Computed values

Crystal  Space group  Case  Theory  Remark  Result
Ge1 O8 Si2 Sn1  #44  biaxially strained by +1% in the (001) plane  rigid-ion Morse (force field)  -  E_strained − E_unstrained 2.474 meV/atom; average in-plane normal stress (+ tensile, − compressive) 4.099 GPa
HfGeSi4N8  Pm  -1.2% biaxial strain in the (001) plane  GFN1-xTB (tight binding)  -  E_strained − E_unstrained 2.863 meV/atom; average in-plane normal stress (+ tensile, − compressive) -3.231 GPa
Cd4 S2 Se1 Te1  #8  +3% axial strain along [010] at fixed cross-section  Stillinger-Weber (force field)  -  E_strained − E_unstrained 6.891 meV/atom; tension-positive uniaxial stress 2.627 GPa
In5P4As  Imm2  +3% uniaxial strain along [010], other dimensions held  PBE  -  E_strained − E_unstrained 7.428 meV/atom; tension-positive uniaxial stress 2.849 GPa
Ge3 Si1  #187  -1% uniaxial strain parallel to [0001]  PBE  -  E_strained − E_unstrained 1.089 meV/atom; tension-positive uniaxial stress -1.493 GPa
Ga2O3  Pbcn  +1.2% biaxial strain in the (001) plane  SevenNet-0 (machine-learned potential)  -  E_strained − E_unstrained 3.070 meV/atom; average in-plane normal stress (+ tensile, − compressive) 4.099 GPa
Ge5Si3  R3m  -1.5% biaxial strain in the (0001) plane  LDA  -  E_strained − E_unstrained 6.264 meV/atom; average in-plane normal stress (+ tensile, − compressive) -3.134 GPa
S7 Se1 Sn4  #8  +2% axial strain along [001] at fixed cross-section  PET-OMat-S+D3(BJ) (machine-learned potential)  -  E_strained − E_unstrained 3.373 meV/atom; tension-positive uniaxial stress 2.292 GPa
Cu1 O1 Sc1 Te1  #25  (001) plane strained biaxially by +3%, remaining dimensions unchanged  PBEsol  -  E_strained − E_unstrained 22.93 meV/atom; average in-plane normal stress (+ tensile, − compressive) 6.681 GPa
F3 N3 Sc4  #5  +1% uniaxial strain parallel to [100]  PET-MAD-S 1.6 (machine-learned potential)  -  E_strained − E_unstrained 0.436 meV/atom; tension-positive uniaxial stress 1.111 GPa
zinc-blende indium(III) antimonide  #216  +2% axial strain along [110] at fixed cross-section  MACE-MPA-0 (machine-learned potential)  -  E_strained − E_unstrained 3.009 meV/atom; tension-positive uniaxial stress 1.316 GPa
C1 F1 K1 O3 Sr1  #187  +1.5% uniaxial strain parallel to [0001]  PET-MAD-S 1.6+D3(BJ) (machine-learned potential)  -  E_strained − E_unstrained 1.160 meV/atom; tension-positive uniaxial stress 1.521 GPa
Al2 Cu1 Ru1  #38  (001) plane strained biaxially by -3%, remaining dimensions unchanged  PET-OMat-S (machine-learned potential)  -  E_strained − E_unstrained 28.56 meV/atom; average in-plane normal stress (+ tensile, − compressive) -12.17 GPa
Hg4Zn4S7Se  P3m1  -4.5% uniaxial strain along [0001]  r²SCAN+D4  doubtful: it includes the strain energy of another functional's geometry  E_strained − E_unstrained 8.284 meV/atom
Ti2Sn2S7Se  -  sheet, +1.6% uniaxial strain along a shortest lattice vector  PBEsol  doubtful  E_strained − E_unstrained 1.293 meV/atom
In4NAs3  R3m  +1.2% biaxial strain in the (10-10) plane  PET-OMAD-S (machine-learned potential)  -  E_strained − E_unstrained 2.196 meV/atom; average in-plane normal stress (+ tensile, − compressive) 1.205 GPa
Ca2 Ge2 Mg1 Pb1  #115  biaxially strained by +2.4% in the (110) plane  MACE-MPA-0 (machine-learned potential)  -  E_strained − E_unstrained 7.274 meV/atom; average in-plane normal stress (+ tensile, − compressive) 1.623 GPa
one-dimensional long-period superstructure PdCu₃  #123  [001]–[100] shear strain: +1.8%  MEAM (force field)  -  E_strained − E_unstrained 0.978 meV/atom; shear stress τ 1.448 GPa
S3 Se2 Zn5  #160  +2% uniaxial strain parallel to [11̄00]  PBE  -  E_strained − E_unstrained 2.145 meV/atom; tension-positive uniaxial stress 1.627 GPa
TiMo3Co8  P-4m2  -1% biaxial strain in the (001) plane  PET-OMat-S (machine-learned potential)  -  E_strained − E_unstrained 2.940 meV/atom; average in-plane normal stress (+ tensile, − compressive) -3.997 GPa
Ge1 Si1 Ta1 Ti1  #47  -2% uniaxial strain parallel to [100]  PET-OMAD-S (machine-learned potential)  -  E_strained − E_unstrained 2.297 meV/atom; tension-positive uniaxial stress -2.358 GPa
Co1 Fe4 Ni2 Pd1  #38  biaxially strained by +1.5% in the (001) plane  PET-OMat-S (machine-learned potential)  -  E_strained − E_unstrained 3.759 meV/atom; average in-plane normal stress (+ tensile, − compressive) 3.314 GPa
Hf1 O5 W1  #6  biaxially strained by +2% in the (001) plane  PBEsol  -  E_strained − E_unstrained 9.977 meV/atom; average in-plane normal stress (+ tensile, − compressive) 6.085 GPa
Ge1 Si1  #187  +2% axial strain along [112̄0] at fixed cross-section  Tersoff (force field)  -  E_strained − E_unstrained 4.331 meV/atom; tension-positive uniaxial stress 3.226 GPa
perovskite BaZrS3  Pnma  +2% biaxial strain in the (100) plane  r2SCAN  -  E_strained − E_unstrained 5.120 meV/atom; average in-plane normal stress (+ tensile, − compressive) 1.652 GPa
GaAlN2  R-3m  +2% biaxial strain in the (0001) plane  PBEsol  -  E_strained − E_unstrained 13.53 meV/atom; average in-plane normal stress (+ tensile, − compressive) 11.88 GPa
tetragonal PbTiO3  P4mm  -1% biaxial strain in the (110) plane  PBEsol  -  E_strained − E_unstrained 1.836 meV/atom; average in-plane normal stress (+ tensile, − compressive) -2.051 GPa
Ge1 O6 Si2  #5  biaxially strained by +2.4% in the (001) plane  SevenNet-l3i5 (machine-learned potential)  -  E_strained − E_unstrained 3.492 meV/atom; average in-plane normal stress (+ tensile, − compressive) 1.657 GPa
Re1 Rh1  #123  +2% uniaxial strain parallel to [110]  PET-OMAD-S (machine-learned potential)  -  E_strained − E_unstrained 5.938 meV/atom; tension-positive uniaxial stress 6.838 GPa
Pt1 Sn1 Te4  -  sheet, in-plane ε_xx = ε_yy = +2.4%  PBEsol  -  E_strained − E_unstrained 10.48 meV/atom; mean in-plane 2D stress (positive = tensile) 1.464 N/m
LiAg2Al  P4/mmm  +1.5% biaxial strain in the (001) plane  r2SCAN  doubtful  E_strained − E_unstrained 2.653 meV/atom
rock-salt ZnO  Fm-3m  -0.5% biaxial strain in the (001) plane  HSE06  doubtful: it includes the strain energy of another functional's geometry  E_strained − E_unstrained 0.496 meV/atom